Computed values

The (110) surface of Ca2PtPd [Fm-3m] (7.3 Å film) was studied in optB88-vdW, where its surface energy equals 1.01 J m-2. Within HSE, the (100) facet of orthorhombic Al<sub>4</sub>GaP<sub>4</sub>As [No. 44] (5.8 Å slab) is found to have a calculated E<sub>gap</sub> of 1.02 eV. Within rev-vdW-DF2, rhombohedral Sn<sub>2</sub>Ge<sub>3</sub>SeTe<sub>4</sub> [No. 160] (remark: doubtful: it includes the strain energy of another functional's geometry) is found to have a formation energy per atom of -0.23 eV per atom. Within WC, a (010) film of SiS2 (about 12 Å thick, with Te for the outermost S) is found to have an IP of 5.76 eV. The (100) surface of Tl2ZnSiTe4 [I-42m] (8.3 Å film) was studied in vdW-DF2 (remark: doubtful: it includes the strain energy of another functional's geometry), where its surface energy equals 0.21 J m-2. Within HSE, a neutral scandium vacancy (V<sub>Sc</sub>) in tetragonal AlZrSc<sub>2</sub>C [No. 123] (30-atom supercell) is found to have a DOS within ~0.4 eV of E<sub>F</sub> of 0.290 states/eV per atom. Within r²SCAN, a neutral Zr-on-Fe antisite in Zr2FeAl3 [R-3m] (24-atom cell) is found to have a greatest distance moved by any host atom of 0.135 Å. Within r²SCAN, a neutral zinc vacancy (V<sub>Zn</sub>) (site 1 of 2) in hexagonal ZnCaGe [No. 187] (pure-element reservoirs, 36-atom supercell) is found to have a ΔE<sub>f</sub> of 1.30 eV.